Simulation summary

| formula | system | functional | remark | principal ¹¹⁵In hyperfine value (smallest in size) [MHz] | principal ¹¹⁵In hyperfine value (middle in size) [MHz] | principal ¹¹⁵In hyperfine value (largest in size) [MHz] |
|---|---|---|---|---|---|---|
| cubic In2O3 | (Zn_In–Ge_In) defect complex, charge +1, spin 1/2, on the In site with 6 O at a mean 2.18 Å and the In site with 6 O at a mean 2.19 Å, about C1 symmetry, nucleus: In with 6 O at 2.14 to 2.26 Å, 4.71 Å from the atom with the most spin | HSE06 | a lower, rearranged state exists; the isotropic part lacks core polarization | -94.4 | -103 | -104 |